DFT results

With PBE, we obtain for Cd7SeTe6 (R-3m) a unit cell dimension a of 4.276 angstrom, a lattice constant c of 74.22 angstrom, a mass density of 6.915 g cm⁻³ and a mean nearest-neighbor separation of 3.020 angstrom.
Calculations on rhombohedral ordered MgIn0.5Ga1.5O4 (R-3m, #166) with PBEsol yield a unit cell dimension a of 5.976 angstrom, a lattice constant c of 15.00 angstrom, a mass density of 5.377 g cm⁻³ and a mean nearest-neighbor separation of 2.005 angstrom.